| crystal | system | functional | remark | shift in adsorption energy vs. the clean surface (positive if weaker) [eV] |
|---|---|---|---|---|
| RuCl2(CO)3(ads) on RuAl(100) with Al termination and a precoverage of 14.9 Al/nm² | surface cell area 1.61 nm² | RPBE//rev-vdW-DF2 | the same calculation in rev-vdW-DF2 missed its lab check on clean surfaces; the surface itself rearranges; it may split as it lands; an adsorbed state may be short-lived; the layer is metastable; the clean surface's cell may differ in width | 1.60 |
| N2O adsorbed on Ru(0001) already carrying 5.9 Cl adatoms per square nanometre | surface cell area 1.02 nm² | RPBE//rev-vdW-DF2 | the same calculation in rev-vdW-DF2 missed its lab check on clean surfaces; an adsorbed state may be short-lived | 0.04 |
| adsorbed Rh(C2H4)2(acac) on rhodium (111) carrying 10.2 H adatoms/nm² | 1.57 nm² cell, acac: acetylacetonate | rev-vdW-DF2 | this method missed its lab check on clean surfaces; it may split as it lands | 0.35 |
| H2 adsorbed on Al/Rh-terminated RhAl(110) precovered with 13.8 H per nm² | 1.01 nm² cell | r²SCAN+rVV10//rev-vdW-DF2 | the same calculation in rev-vdW-DF2 missed its lab check on clean surfaces; it may split as it lands; it binds differently on the clean surface | 0.66 |
| Al(CH3)2Cl adsorbed on Al/Sc-terminated Al3Sc(111) precovered with 2.5 Me-amd per nm² | 2.03 nm² cell, Me-amd: N,N'-dimethylacetamidinate | r²SCAN+rVV10//rev-vdW-DF2 | the same calculation in rev-vdW-DF2 missed its lab check on clean surfaces; an adsorbed state may be short-lived; the clean surface's cell may differ in width; it binds differently on the clean surface | 0.17 |
| Ti(CH3)Cl3 adsorbed on a silicon-terminated C54 TiSi2(111) surface already carrying 8.8 CH3 per square nanometer | surface cell area 1.36 nm² | rev-vdW-DF2 | this method missed its lab check on clean surfaces; the surface itself rearranges; an adsorbed state may be short-lived; it may split as it lands; may include a further rebuilding of the surface; it binds differently on the clean surface | 0.68 |
| SiH2I2 on the Ni-terminated (100) surface of δ-Ni2Si (axes b < a < c) bearing 13.4 Si atoms per nm² | surface cell area 1.05 nm² | optB88-vdW//rev-vdW-DF2 | the same calculation in rev-vdW-DF2 missed its lab check on clean surfaces; an adsorbate has partly split; an adsorbed state may be short-lived; it may split as it lands; it binds differently on the clean surface | 1.79 |
| Cu(hfac)(cod) adsorbed on Al-terminated θ-CuAl2(001) precovered with 3.8 C2H5 per nm² | 1.83 nm² cell, cod: 1,5-cyclooctadiene, hfac: hexafluoroacetylacetonate | rev-vdW-DF2 | this method missed its lab check on clean surfaces; the layer rearranges into a higher form than its reference, and a lower one may exist; an adsorbed state may be short-lived; it may split as it lands; a bond is so stretched that an adsorbate may be little more than its pieces; the clean surface was searched harder than the layer; it binds differently on the clean surface | 0.82 |
| SiH3SiHSiH3 on NiSi(111) with mixed Ni/Si termination and a Me-amd precoverage of 1.9 per nm² | 1.54 nm² cell, Me-amd: N,N'-dimethylacetamidinate | optB88-vdW//rev-vdW-DF2 | the same calculation in rev-vdW-DF2 missed its lab check on clean surfaces; the layer rearranges into a higher form than its reference, and a lower one may exist; the search may have missed a lower arrangement of the layer; the clean surface's cell may differ in width | 0.11 |
| SiH2Cl2(ads) on NbSi2(10-12) (Si-term., 3.9 N(CH3)2/nm² preadsorbed) | surface cell area 1.53 nm² | rev-vdW-DF2 | this method missed its lab check on clean surfaces; an adsorbed state may be short-lived; it may split as it lands; it binds differently on the clean surface | 0.58 |
| SiH2I2 adsorbed on Si-terminated tetragonal MoSi2(112) precovered with 3.6 (Cp) per nm² | 1.65 nm² cell | RPBE//rev-vdW-DF2 | the same calculation in rev-vdW-DF2 missed its lab check on clean surfaces; the search may have missed a lower arrangement of the layer; the clean surface's cell may differ in width | 0.09 |
| MoH2(EtCp)2 adsorbed on Mo(110) precovered with 9.1 CO per nm² | surface cell area 1.75 nm² | optB88-vdW//rev-vdW-DF2 | the same calculation in rev-vdW-DF2 missed its lab check on clean surfaces; an adsorbate's ring lies on the surface, and has nearly left its metal; an adsorbed state may be short-lived; it may split as it lands | 1.66 |
| CoCp(CO)2 adsorbed on Si-terminated CoSi2(111) precovered with 3.4 (Cp) per nm² | surface cell area 1.49 nm² | RPBE//rev-vdW-DF2 | the same calculation in rev-vdW-DF2 missed its lab check on clean surfaces; the search may have missed a lower arrangement of the layer; it binds differently on the clean surface | 0.38 |
| H2O adsorbed on the (211) face of iridium with an existing adlayer of 1.6 acac/nm² | 1.82 nm² cell, acac: acetylacetonate | RPBE//rev-vdW-DF2 | the same calculation in rev-vdW-DF2 missed its lab check on clean surfaces; the layer rearranges into a lower form than its reference; the search may have missed a lower arrangement of the layer; the clean surface's cell may differ in width | -0.04 |
| Co(acac)2 adsorbed on Al/Co-terminated CoAl(110) precovered with 4.4 C2H5 per nm² | 1.6 nm² cell, acac: acetylacetonate | rev-vdW-DF2 | this method missed its lab check on clean surfaces; the program warned about an electronic state; it binds differently on the clean surface | 2.31 |
| SiHCl2 adsorbed on Co/Si-terminated CoSi(100) precovered with 1.3 iPr-amd per nm² | 1.56 nm² cell, iPr-amd: N,N'-diisopropylacetamidinate | RPBE//rev-vdW-DF2 | the same calculation in rev-vdW-DF2 missed its lab check on clean surfaces; the clean surface's cell may differ in width | 0.16 |
| Al(CH3)2Cl adsorbed on Al-terminated γ-TiAl(110) precovered with 8.8 CH3 per nm² | surface cell area 1.37 nm² | RPBE//rev-vdW-DF2 | the same calculation in rev-vdW-DF2 missed its lab check on clean surfaces; the surface itself rearranges; the layer rearranges into a lower form than its reference; an adsorbed state may be short-lived; the layer has a lower arrangement that the search missed; the search may have missed a lower arrangement of the layer; may include a further rebuilding of the surface; the layer is metastable; it binds differently on the clean surface | 2.00 |
| WF6 on the Si-terminated tetragonal WSi2(112) surface at an initial I coverage of 4.8 atoms/nm² | surface cell area 1.24 nm² | rev-vdW-DF2 | this method missed its lab check on clean surfaces; it binds differently on the clean surface | 0.75 |